Calculated properties

LDA+U predicts that YTi₂Co₂ (#69) has a density of states within about 0.4 eV of the Fermi energy of 0.854 states/eV per atom. r2SCAN+SOC predicts that Ta₅MoN₆ (#174) (remark: doubtful) has a density of states within about 0.4 eV of the Fermi energy of 0.276 states/eV per atom. vdW-DF3-opt1 predicts that Mg₃Hf₅ZrIn₃ (#2) has a density of states within about 0.4 eV of the Fermi energy of 0.840 states/eV per atom. HISS gives CrPd₄Au (#47) a density of states within about 0.4 eV of the Fermi energy of 0.390 states/eV per atom, a degree of spin polarisation around EF of 6.67 % and a maximum local spin moment of 3.736 μ_B. r2SCAN meta-GGA gives Au₄Ge₄BiSb₃ (#156) a density of states within about 0.4 eV of the Fermi energy of 0.446 states/eV per atom, a highest phonon frequency at q = 0 for the cell used in the calculation of 150.1 cm^-1 and an energy of mixing ΔE_mix (reference states: AuGeBi and AuGeSb, both in space group P3m1) of 3.827 meV per atom. mBEEF predicts that VIr₅ (#65) has a density of states within about 0.4 eV of the Fermi energy of 0.672 states/eV per atom. r2SCAN meta-GGA predicts that HfMoSn2S8 (C2/m) (at 0.5 GPa) has a density of states within about 0.4 eV of the Fermi energy of 0.434 states/eV per atom. r2SCAN+rVV10 gives Mo₂Sn₂PtS₁₀ (#164) a density of states within about 0.4 eV of the Fermi energy of 0.252 states/eV per atom, a degree of spin polarisation around EF of -5.88 % and a maximum local spin moment of 0.122 μ_B. r2SCAN+SOC gives Sr₂IrPtN₂ (#47) a density of states within about 0.4 eV of the Fermi energy of 0.294 states/eV per atom. rev-vdW-DF2 gives Ti₆HfNb₂In₃ (#65) (+1.2% biaxial strain parallel to (001)) a density of states within about 0.4 eV of the Fermi energy of 1.227 states/eV per atom. WC gives Nb5Re (P4/mmm) a density of states within about 0.4 eV of the Fermi energy of 0.924 states/eV per atom. HSEsol predicts that TiRh₂Al₃ (#123) has a density of states within about 0.4 eV of the Fermi energy of 0.314 states/eV per atom. HISS+SOC predicts that Hf₂Ta₃VC₆ (#164) has a density of states within about 0.4 eV of the Fermi energy of 0.231 states/eV per atom. MGGAC gives La₄Pd₃O₈ (#139) a density of states within about 0.4 eV of the Fermi energy of 0.159 states/eV per atom. HSE06 hybrid DFT gives ZrTi₄VN₆ (#156) a density of states within about 0.4 eV of the Fermi energy of 0.346 states/eV per atom. r2SCAN meta-GGA predicts that Sc₂Pt₂Ni₂ZnIn (#115) has a density of states within about 0.4 eV of the Fermi energy of 0.571 states/eV per atom and a highest phonon frequency at q = 0 for the cell used in the calculation of 281.5 cm^-1.